Simulation summary

Compound & Space group & System & Theory & Remark & Result \\
\hline
Cd2GeSiP4 & I-4 & As at the Si position & r²SCAN with HSE06 band edges & - & (+1/0) thermodynamic transition level above the valence band edge 1.38 eV; (+1/0) thermodynamic transition level below the conduction band edge 0.70 eV; (0/-1) thermodynamic transition level above the valence band edge 1.65 eV; (0/-1) thermodynamic transition level below the conduction band edge 0.43 eV \\
BaTi5O11 (barium titanium oxide) & P2_1/c & interstitial Ba & r²SCAN with HSE06 band edges & - & (+2/+1) thermodynamic transition level above the valence band edge 3.77 eV; (+2/+1) thermodynamic transition level below the conduction band edge 0.52 eV \\
SrO3 & Aea2 & F on O's site, site 8b at 0.12 0.14 0.62 & r²SCAN with HSE06 band edges & further charges may be stable; Its formation energy is below zero at every Fermi level, so either the crystal takes up this defect in bulk, or a competing phase that would limit it isn't listed & (0/-1) thermodynamic transition level above the valence band edge 1.72 eV; (0/-1) thermodynamic transition level below the conduction band edge 2.76 eV \\
Zn2SeS & P3m1 & Al at the Zn position, Wyckoff site 1b, x = 1/3, y = 2/3, z = 0.48 & r²SCAN with HSE06 band edges & - & (+1/0) thermodynamic transition level above the valence band edge 2.63 eV; (+1/0) thermodynamic transition level below the conduction band edge 0.03 eV \\